DFT results

Crystal  Space group  Functional  Remark  Fermi velocity averaged over the Fermi surface [10⁵ m/s]
LiAs  P4/mmm  LAK  doubtful  13.86